Calculated properties

r2SCAN run on In-Ga-O in the amorphous phase (In:Ga at. ratio 1:2), Ga atom (bonded to 5 O; 3.46 Å from the defect) at an O vacancy holding one H (charge +1; as H on metal; the missing O was bonded to 1 In and 3 Ga; nearest metals Ga at 2.1 Å, Ga at 2.1 Å, In at 2.2 Å, Ga at 2.4 Å and Ga at 3.2 Å) (remark: such values missed their lab check; a learned potential made the glass) finished: ⁷¹Ga C_Q = -19.8 MHz, asymmetry η_Q of the quadrupole coupling tensor = 0.75
optB88-vdW//r²SCAN+rVV10 run on bare TiN(100), full inhibitor layer of thiophene (bound by thiophene → C4H3S* + ½ H2), 1.78 nm² cell, 3.9 molecules per nm² (remark: r2SCAN+rVV10 missed its lab check on layers' densities and losses; its electronic state is in doubt; this layer may not form) finished: mean reaction energy, ΔE_rxn, per molecule = -0.46 eV, energy change on re-adsorption of the most loosely bound inhibitor molecule = -0.49 eV
r²SCAN on HSE06 geometries run on alpha-Al2O3, Cr incorporated on the Al sublattice, charge 0, spin 3/2, about C3 symmetry, nucleus: Al with 6 O at 1.85 to 1.98 Å, 3.53 Å from the atom with the most spin, mean of 3 alike finished: ²⁷Al quadrupolar coupling constant = 2.13 MHz, local spin population from Voronoi analysis = 0.003 electrons
r²SCAN with a full core hole run on amorphous In-Zn oxide (In:Zn = 1:1), O atom (neighbours Zn at 1.92 Å (which has 4 O), In at 2.18 Å (6 O), In at 2.23 Å (5 O), In at 2.38 Å (3 O); 3.76 Å from the defect) at an O vacancy (charge 0; the missing O was bonded to 2 In and 1 Zn; nearest metals In at 1.7 Å, Zn at 2.0 Å, In at 2.2 Å, In at 3.1 Å and Zn at 3.8 Å) (remark: such values missed their lab check; a learned potential made the glass) finished: ΔE_onset (O K-edge XAS, relative to the same atom without the defect) = -0.18 eV, shift in the center of gravity of the O K-edge absorption relative to the same atom without the defect = -0.05 eV
r²SCAN + a Boltzmann size-effect model run on SrAg2Si2 (I4/mmm), (100) top surface, current along [010], single crystal with fully diffuse surfaces (remark: not checked against measurements; its bulk resistivity comes from a calculation that missed its lab check) finished: line resistivity at 295 K (5 nm CD, aspect ratio 1) = 48.0 μΩ·cm, line resistivity at 295 K (10 nm CD, aspect ratio 1) = 29.7 μΩ·cm, line resistivity at 295 K (20 nm CD, aspect ratio 1) = 20.4 μΩ·cm
rev-vdW-DF2 on r²SCAN+rVV10 geometries run on organosilicate glass (SiCOH) with one methyl group to three Si (modelled as Si30C10O55H30), one CH4 molecule, at one cell's bottleneck, centred 1.27 Å from the nearest atom of the undisturbed glass, closest contact H to H 2.01 Å (remark: not checked against measurements; the glass is a bond-switching model) finished: energy barrier for permeation from the gas phase to the highest saddle point on the most favourable path through the glass = 0.47 eV, migration energy E_m (deepest site to the peak of the lowest-barrier path across the glass) = 0.72 eV
ωB97X-D3(BJ) run on gaseous ZrBr3⁻, triplet, anion of: zirconium tribromide (remark: a ground state's spin is unsure) finished: shortest central atom–ligand distance d(Zr–Br) = 2.571 Å, longest center-to-ligand Zr–Br distance = 2.604 Å, smallest bromine–zirconium–bromine angle = 109 deg, ∠(Br–Zr–Br)_max = 131 deg
PBEsol + Boltzmann transport with a constant relaxation time run on Ni8Bi8SI (P4), r2SCAN structure (remark: the same calculation in r2SCAN missed its lab check on Hall coefficients for a constant mean free path; a component's sign depends on the scattering that is assumed; so anisotropic that a polycrystal's value can lie far from the mean) finished: low-field ordinary Hall constant at 295 K for a field applied along the a direction (positive if hole-like) = -1.85 ×10⁻¹⁰ m³/C, ordinary weak-field Hall coefficient at 295 K with the field along the c axis (negative for electron-like carriers) = -15.0 ×10⁻¹⁰ m³/C, ordinary R_H at 295 K (low-field limit, directional average, negative if electron-like) = -6.23 ×10⁻¹⁰ m³/C
r²SCAN+rVV10 run on Ir(111)-(2×2)-O (θ = 1/4, fcc sites), surface Ir atom (bonded to 9 Ir, and to F of the adsorbate; 1.2 Å below the adsorbate-free surface's top heavy atom) beside reacted CF2 (split into CF (on Ir and O) and F (on Ir)), coverage 0.98 per nm² (remark: other products may be lower) finished: min. Ir-Ir bond distance = 2.68 Å, largest bonded Ir–Ir distance = 2.75 Å, bond length between surface Ir and adsorbate F = 1.95 Å
r²SCAN+rVV10 run on bare Cu2O(111) surface, reaction Cu* + Hacac(g) → Cu(acac)* + H* (on O) at a top Cu atom (originally bonded to 1 O), 1.24 nm² cell (remark: not checked against measurements) finished: reaction energy of the ligand's uptake = -1.44 eV
RPBE//rev-vdW-DF2 run on reaction Co(CH3CH(CH2)NC(CH3)NCH(CH3)CH3)(iPr-amd)* → Co(iPr-amd)* + CH3CH(CH2)NC(CH3)NCH(CH3)CH3* on Al/Co-terminated CoAl(110), iPr-amd: N,N'-diisopropylacetamidinate (remark: the program warned about an electronic state) finished: barrier height from the adsorbed reactant to the transition state = 1.17 eV
r²SCAN ΔSCF run on monoclinic ZrO2(010) between TiN(001) electrodes with 5.5 more O per nm², Ti atom (bonded to 2 O at 1.81 to 2.21 Å and 4 N at 2.06 to 2.22 Å; 2.2 Å from the defect's centre; in the electrode's outer plane) at an N vacancy (in the electrode's outer plane) in a stack (remark: atoms' shifts narrowly missed their lab check; one small model of the interface; includes a wider rearrangement of the stack; atoms move off their sites) finished: Ti 2p3/2 XPS peak position in binding energy (E_F = 0, calibrated to one measured peak) = 455.93 eV, Ti 2p CLS vs. the average BE in the defect-free electrode interior = 0.89 eV
PBE0-D3(BJ) run on gas-phase reaction AlCl3(CO) → AlCl3 + CO (remark: this method missed its lab check) finished: DH_298 (bond dissociation enthalpy) = 55.4 kJ mol⁻¹, reaction entropy ΔS_r (298 K, 1 bar) = 135 J/(mol K)
r²SCAN+rVV10 run on a single Zn adatom on Si(111), with one H on each top Si atom (remark: this method missed its lab check on metal adatoms) finished: adatom binding energy relative to the free atom (negative = bound) = -0.100 eV
LAK on r²SCAN geometries run on amorphous InGaZnO4 (cooled at 3 K/ps), Zn atom (bonded to 4 O; 3.52 Å from the defect) at interstitial H (charge -1; as H on metal; nearest metals Ga at 1.6 Å, In at 2.1 Å, Zn at 2.6 Å, Zn at 3.2 Å and Zn at 3.3 Å) (remark: such values missed their lab check; a learned potential made the glass; usually not the lowest form at this charge; includes a lasting rearrangement of the glass) finished: C_Q(⁶⁷Zn) = -22.4 MHz
PBE0-D3(BJ)//ωB97X-D3(BJ) run on the gas-phase dissociative ionization e⁻ + GaMe(O2CH) → Ga(O2CH)⁺ + CH3 + 2 e⁻ (remark: not checked against measurements) finished: thermochemical threshold at 0 K = 10.31 eV
harmonic transition-state theory on rev-vdW-DF2 run on reaction Cu(dmap)2* → Cu(dmap)* + dmap* on Al-terminated θ-CuAl2(001) precovered with 3.8 CH3 per nm², 1.83 nm² cell, dmap: 1-dimethylamino-2-propoxide (remark: this method missed its lab check on clean surfaces' barriers; the surface itself rearranges; the layer rearranges into a higher form than its reference, and a lower one may exist; the saddle has no imaginary mode on a rigid slab; the search may have missed a lower arrangement of the layer; may be too fast, as any rise to the separated fragments isn't counted) finished: log₁₀ of the forward rate constant k_f (s⁻¹) at 200 °C = 12.3, log₁₀ of the forward rate constant k_f (s⁻¹) at 300 °C = 12.3, log₁₀ of the forward rate constant k_f (s⁻¹) at 400 °C = 12.4
PBEsol on r²SCAN+rVV10 geometries run on perovskite phase of SrSnO3, (001) film at -1% biaxial strain, space group P21/m, pseudocubic axes a ≤ b (remark: not checked against measurements) finished: average strontium Born charge along a = 2.53 e, site-averaged b-axis Born effective charge of strontium = 2.49 e, average dynamical effective charge of strontium in the c direction = 2.57 e, average tin Born charge along a = 4.25 e, site-averaged b-axis Born effective charge of tin = 4.26 e, average dynamical effective charge of tin in the c direction = 4.31 e
r2SCAN run on V_O near the a-Al2O3/a-InGaZn4O7 interface, 2.6 Å into the amorphous InGaZn4O7 from interface 2, total charge +1, reaction: H in the O vacancy → the vacancy + H on a nearby anion (remark: one path at one site in one model; not checked against measurements) finished: E_TS − E_IS = 1.65 eV
DLPNO-CCSD(T)/CBS//B3LYP-D4 plus ωB97M-V/SMD solvation run on aqueous cleavage of the Si-Si bond of Si(SiH3)(CH3)(OH)-SiH3 (a cluster model of silicon with carbon) by HF2⁻, 3 further explicit waters, etchant at 1 mol/L, associative path (remark: this method missed its lab check) finished: Δ‡G at 25 °C (greatest increase from the reactants or any preceding local minimum) = 73.8 kJ mol⁻¹, log10 of the Eyring rate constant per bond (s⁻¹) at 25 °C and 1 M etchant = -0.1
r2SCAN run on amorphous 1:3:6 indium-gallium-zinc oxide, In atom (bonded to 5 O; to 6 O without the defect; 2.12 Å from the defect) at an O vacancy (charge +2; the missing O was bonded to 1 In and 2 Zn; nearest metals In at 2.1 Å, Zn at 2.3 Å, Zn at 3.0 Å, Ga at 3.3 Å and Zn at 3.4 Å) (remark: not checked against measurements; a learned potential made the glass; without the cell's charged background, about 0.2 eV higher per unit of positive charge; with the core hole its sign may differ) finished: In 1s binding energy shift in the initial-state approximation, relative to the In mean in the pristine film = 0.94 eV, initial-state ΔBE(In 1s) vs. the same atom without the defect = 0.73 eV
r²SCAN+rVV10 run on wurtzite GaN alloyed with B at 8.33% of the cation sites, (0001) film at +2% biaxial strain, one quasi-random Ga44B4N48 cell finished: effective number of nearest neighbors of Ga = 4.0, mean bond distance of Ga to its bonded neighbours = 1.958 Å, effective number of nearest neighbors of B = 3.9, mean bond distance of B to its bonded neighbours = 1.667 Å, effective number of nearest neighbors of N = 3.7, mean bond distance of N to its bonded neighbours = 1.908 Å
RPBE//rev-vdW-DF2 run on SiCl3CH2CHCH2* → SiCl2CH2CHCH2* + Cl* on the Si-terminated NiSi2(111) surface (remark: not checked against measurements) finished: reaction energy with each species adsorbed separately = -0.69 eV
r2SCAN run on Sr-doped m-Hf0.5Zr0.5O2 (P21/c), 3.12 cat% Sr, with 1.56% compensating O vacancies, clamped to the polar phase's (111) plane at +1% biaxial strain, in its own lowest orientation, one quasi-random Zr16Hf15SrO63 cell (remark: not checked against measurements) finished: orientationally averaged static dielectric constant, clamped cell = 20.2, static permittivity normal to the film at fixed strain, with its long axis at about 55° to the film's normal, its twofold axis at about 55° to the film's normal and the normal within its obtuse angle = 21.9, ⟨ε_∞⟩ = 4.82, lowest principal static κ at fixed strain = 17.5, intermediate principal static κ at fixed strain = 21.0, ε_max^S (static, largest principal value) = 22.2
transition-state theory on rev-vdW-DF2//r²SCAN+rVV10 run on amorphous Si2N2O functionalized with NH2 at 1.7/nm², OH at 3.4/nm² and NH at 3.4/nm², reaction O-H* + Si3H8 → O-SiH2(SiH3)* + SiH4, 1.18 nm² cell, gas at 10 Pa (remark: this method missed its lab check on sticking probabilities; its edge-sharing tetrahedra may be unusually reactive; one patch of a glass that a learned potential made; the slab has a lower form; with estimated vibrations) finished: log10 of the net rate per site in s⁻¹ at 150 °C, for this reaction in the absence of competing ones = -14.1, log10 of the net rate per site in s⁻¹ at 250 °C, for this reaction in the absence of competing ones = -11.7, log10 of the net rate per site in s⁻¹ at 350 °C, for this reaction in the absence of competing ones = -10.0, log10 of the net rate per site in s⁻¹ at 450 °C, for this reaction in the absence of competing ones = -8.8
r²SCAN+rVV10//rev-vdW-DF2 run on CH3N* → CH2N* + H* on the Al-terminated Al3Ti(110) surface (remark: the same calculation in rev-vdW-DF2 missed its lab check) finished: barrier height from the adsorbed reactant to the transition state = 1.13 eV
ωB97X-D3(BJ) run on gaseous CF2ClI⁻, doublet, anion of: chlorodifluoroiodomethane finished: fluorine–carbon–iodine angle = 109 deg
rev-vdW-DF2//r²SCAN+rVV10 run on LaCl3 (10-10) surface, reaction La* + 3 Cl* + 2 Hhfac(g) → La vacancy + LaCl(hfac)2(g) + 2 HCl(g) at a top La atom (originally bonded to 8 Cl), 1.96 nm² cell (remark: r2SCAN+rVV10 missed its lab check on which materials etch) finished: total reaction energy per atom removed = 3.53 eV
TASK on r²SCAN geometries run on 4H-SiC:Sb (P63mc, [Sb] = 1.3×10²¹ cm⁻³, 2.78% of C sites), periodic array of neutral dopants, site beside 4 Si (hexagonal), at the undoped r2SCAN lattice, site symmetry 3m, no spin-orbit coupling (remark: not checked against measurements; another form is close in energy, and other methods may prefer it; the valence band edge is ill-defined) finished: calculated mean energy of the second-lowest impurity band in the gap (above the valence band edge) = 0.42 eV, calculated bottom of the second-lowest impurity band in the gap (above the valence band edge) = 0.030 eV, calculated top of the second-lowest impurity band in the gap (above the valence band edge) = 0.70 eV, filling of the second-lowest impurity band in the gap = 100 %, share on Sb of the second-lowest impurity band in the gap = 33 %, share on Sb's neighbors of the second-lowest impurity band in the gap = 12 %
r²SCAN on r²SCAN+rVV10 geometries run on m-ZrO2 (100) slab in vacuum (P21/c, 6 cation layers), with 1 H2O taken up on each face per 28 Å² cell (remark: not checked against measurements) finished: formation energy relative to monoclinic P21/c bulk and gas-phase H2O at 0 K = 208.8 meV per cation
r2SCAN run on monoclinic P21/c phase of HfO2 with 50% of its cations replaced by Zr plane by plane in adjacent cation planes normal to a of the polar phase, stress-free, Hf16Zr16O64 cell finished: orientationally averaged static dielectric constant, clamped cell = 18.8, lowest principal static κ at fixed strain = 15.5, intermediate principal static κ at fixed strain = 19.6, ε_max^S (static, largest principal value) = 21.4
a mean-field microkinetic model on RPBE//rev-vdW-DF2 (worse than guessing on published processes) run on thermal ALD of Ru on Ru(0001) using RuH2(PF3)4 and H2, doses: 10 Pa for 2 s then 100 Pa for 10 s, with 5 s purges (remark: this model missed its lab check; no growth of Ru; that may be false, as this functional puts deposition too far uphill) finished: net per-cycle Ru growth at 100 °C = 0.00 atoms/nm², net per-cycle Ru growth at 200 °C = 0.00 atoms/nm², net per-cycle Ru growth at 300 °C = 0.00 atoms/nm², net per-cycle Ru growth at 400 °C = 0.00 atoms/nm²